First-principles data

β-silicon nitride, Sn substitutional on Si, q = -2 by r2SCAN (remark: such values missed their lab check) -> initial-state N 1s binding-energy shift from the perfect crystal (mean over 3 atoms 1.8 Å from the defect's centre) -1.95 eV, initial-state N 1s binding-energy shift from the perfect crystal (one atom 2.7 Å from the defect's centre) -3.36 eV, initial-state Si 2p binding-energy shift from the perfect crystal (mean over 2 atoms 2.9 Å from the defect's centre, the lower in value of 2 sorts there) -1.23 eV, initial-state Si 2p binding-energy shift from the perfect crystal (mean over 2 atoms 2.9 Å from the defect's centre, the higher in value of 2 sorts there) -1.15 eV, initial-state N 1s binding-energy shift from the perfect crystal (one atom 2.9 Å from the defect's centre) -0.68 eV, initial-state Si 2p binding-energy shift from the perfect crystal (mean over 2 atoms 3.0 Å from the defect's centre) -1.17 eV
wurtzite AlN [P63mc], Sr on Al's site, charge -1 by r2SCAN (remark: such values missed their lab check) -> initial-state N 1s binding-energy shift from the perfect crystal (mean over 3 atoms 2.3 Å from the defect's centre) -1.57 eV, initial-state N 1s binding-energy shift from the perfect crystal (one atom 2.4 Å from the defect's centre) -1.15 eV, initial-state N 1s binding-energy shift from the perfect crystal (one atom 3.0 Å from the defect's centre) -0.12 eV
wurtzite gallium(III) nitride [P63mc], complex formed by a S substitutional on N and interstitial N, q = 0 by r2SCAN (remark: such values missed their lab check) -> initial-state N 1s binding-energy shift from the perfect crystal (one atom 1.6 Å from the defect's centre) -0.69 eV, initial-state N 1s binding-energy shift from the perfect crystal (one atom 2.7 Å from the defect's centre) 0.00 eV, initial-state N 1s binding-energy shift from the perfect crystal (mean over 2 atoms 3.0 Å from the defect's centre) -0.08 eV, initial-state N 1s binding-energy shift from the perfect crystal (mean over 2 atoms 3.2 Å from the defect's centre, the lower in value of 2 sorts there) 0.03 eV, initial-state N 1s binding-energy shift from the perfect crystal (mean over 2 atoms 3.2 Å from the defect's centre, the higher in value of 2 sorts there) 0.18 eV, initial-state N 1s binding-energy shift from the perfect crystal (one atom 3.3 Å from the defect's centre) 0.13 eV